DFT results

HISS gives CrPtF6 in P-1, No. 2 (AFM, alternating (001) planes) a magnetization M of 0.12 μB/atom.

GAM gives Ni5Cu in P-6m2, No. 187 a magnetization M of 0.52 μB/atom.